B3LYP-D4/C-PCM with no outer waters predicts that the [Ni(C2H7NO)2(H2O)2]2+ cation in aqueous media (octahedral, triplet, ligand bound by 2 alcohol OH and 2 amine N, protonated at coordinated alcohol O ×2; ligand, in any protonation state: ethanolamine) has a shortest bond length from Ni to the ligand's amine N of 2.076 Å, a longest bond length from Ni to the ligand's amine N of 2.083 Å, a shortest bond length from Ni to the ligand's alcohol OH of 2.120 Å, a longest bond length from Ni to the ligand's alcohol OH of 2.127 Å, a shortest Ni–OH2 bond length of 2.114 angstrom and a d_max(Ni–OH2) of 2.127 angstrom.
ωB97M-V/SMD//B3LYP-D4 predicts that the aqueous reaction H2O2 + In(OH)2(OIn(OH)2(H2O))(H2O) → In(OH)2(OOH)(H2O) + In(OH)3(H2O) (undissociated molecules at 1 mol/L in pure water, no explicit solvent) (remark: checked against only a few measurements) has a reaction Gibbs energy ΔrG at 25 °C of 43.7 kJ/mol and an electronic energy of reaction of 65.1 kJ/mol.